[LDA] ordered GaSe0.25S0.75 in P3m1: calculated min. direct gap = 1.343 eV
[GGA-PBEsol] cuprite (cuprous oxide), (110) biaxial strain, ε = +1.2%: mass density = 6.261 g/cm3, avg. NN distance r_NN = 1.834 angstrom, shortest O–neighbor distance in the first coordination shell = 1.833 angstrom, maximum first-shell bond length around oxygen = 1.835 angstrom, strain component in the direction normal to (110) = -2.232 %; vs expt.: unstrained Cu2O (cubic, Pn-3m): density = 6 g/cm³
[BLYP] TiGeO4 in F-43m, P = 3 GPa (remark: without LO-TO splitting): ω_max(Γ) = 1021 1/cm
[GGA-PBE] Sm3Ni4Ge4 (samarium nickel germanide) in I-43m: volume per atom = 18 Å3/atom
[revPBE] Na4TaO4 (sodium tantalum oxide) in I4/m (remark: doubtful): N(E) within ~0.2 eV of E_F = 0.053 states/eV per atom
[GGA-PBE] CrTiN2 (chromium titanium nitride) in P4/mmm, fixed CrZrN2 cell: B_0 = 115 GPa
[PET-OMat-S (machine-learned potential)] ordered Sc0.5In0.5N in R-3m: stiffness matrix element C44 = 74.46 GPa
[MACE-MPA-0 (machine-learned potential)] BiSbSe3 in Pnma: volume per atom = 30 Å3/atom
[RPBE+D3] CdZnGe2O6 in R3: average electron effective mass = 0.20 m₀
[LDA] intermetallic Lu2FeAl3 in R-3m: N(E) within ~0.2 eV of E_F = 0.848 states/eV per atom, electron spin polarization in an energy window around E_F = -22.72 %, highest spin magnetic moment among all atomic sites = 1.712 μB
[r²SCAN] Ge2Mn3O8 in P21/c: total magnetic moment per atom = 1.0 Bohr magnetons per atom
[LDA] zincblende Si0.5Ge0.5: calculated band-gap energy = 0.4 eV; vs expt.: Si0.5Ge0.5 (alloy, amorphous): optical gap = 1.43 eV (film, hydrogenated a-Si,Ge:H, about 50 at.% Ge, magnetron sputtered, Tauc plot)